PBE predicts that GaMn3N (Pm-3m, #221) (shear strain of +3.6% between the [110] and [001] directions) has a density of states within about 0.2 eV of the Fermi level of 0.720 states/eV per atom, a spin polarisation near the Fermi level of -29.35 %, a largest spin moment on one atom of 1.054 μB, an energy relative to the unstrained cell of 4.980 meV/atom and a shear stress of 4.124 GPa. Experimentally, unstrained GaMn3N (cubic, Pm-3m) has an ordered moment of 2.34 μB (for Mn, 4.2 K).

PBE predicts that WMoN2 (Pmm2) has a longest distance from Mo to its first shell of neighbours of 2.236 Å.